Crystal; Symmetry; Case; Method; Remark; Result
In2Al2N3P; P3m1; -; r2SCAN+SOC; -; electronic DOS in a window of about ±0.4 eV centered on the Fermi energy 0.128 states/eV per atom
hexagonal MgGdAg; P-62m, hexagonal; -; BEEF-vdW; "not the ground state; doubtful: it includes the strain energy of another functional's geometry"; E_f -0.23 eV/atom
monoclinic Sn3GeSi2; Cm, monoclinic; neutral vacancy on the Sn sublattice (site 3 of 6), 36-atom simulation cell, with respect to the elemental phases; PBEsol; doubtful; ΔEf 1.67 eV
tetragonal PtAu2Cu4; I4/mmm, tetragonal; neutral native Cu interstitial, 28-atom supercell; OFR2; -; electronic DOS in a window of about ±0.4 eV centered on the Fermi energy 0.328 states/eV per atom
orthorhombic TaMoRhCo; Fmmm, orthorhombic; -; PET-OMat-S (machine-learned potential); -; mean atomic volume 14.5 Å^3/atom
hexagonal Mn3Ru3ZnP4; P-6m2, hexagonal; -; r2SCAN; -; "electronic DOS in a window of about ±0.4 eV centered on the Fermi energy 0.453 states/eV per atom; spin polarization P close to the Fermi level -10.03 %; largest on-site spin moment 3.220 μB"
tetragonal Cs2PoCl2Br4; I4/mmm, tetragonal; (1 0 1) surface plane, thickness t = 6.3 Å; PBEsol; -; surface energy 0.06 J/m^2
Sc3CuO; Cmcm; -; HSE06; doubtful: it includes the strain energy of another functional's geometry; E_f -1.36 eV/atom
orthorhombic Ca2Pt2Sn; Immm, orthorhombic; -; PET-MAD-S 1.6 (machine-learned potential); -; frequency of the lowest Γ-point optical mode (negative values denote imaginary frequencies) 62.98 cm⁻¹
ScWN3; P21/m; (010) surface, 6.9 Å film; PBEsol; -; computed minimum direct band gap 1.278 eV
trigonal Na3InCl6; P-31c; -; PBEsol; -; E_f -1.60 eV/atom
monoclinic Mo3WS4Se4; Pm, monoclinic; -; HSE06+D3; -; "E_onset (α = 10 μm⁻¹) 2.319 eV; reflectance at 589 nm 35.90 %; index of refraction at 589 nm 3.989; k at 589 nm 0.041; index of refraction at 193 nm 2.591; k at 193 nm 2.288"
rhombohedral Sr3BiO6; R-3, rhombohedral; -; PBEsol; -; electronic DOS in a window of about ±0.4 eV centered on the Fermi energy 0.926 states/eV per atom
tetragonal Fe4CoPd2Ni; P4mm, tetragonal; (1 1 0) surface plane, thickness t = 3.7 Å; PBEsol; -; magnetization M 1.88 μB per atom
orthorhombic PuOsB4; Cmmm, orthorhombic; substitutional Ru on the Os site, site fraction 1/4; PBEsol; not the ground state; "a-axis lattice constant 7.325 Å; lattice parameter b 9.381 Å; c lattice constant 3.486 Å; doped-site bond distance d_avg, averaged over the 10 nearest neighbours 2.317 Å; atomic volume change ΔΩ/Ω0 -0.213 %"
tetragonal TbOCl; P4/nmm, tetragonal; (1 0 0) surface plane, thickness t = 5.8 Å; N12-SX; -; VBM depth below vacuum 6.29 eV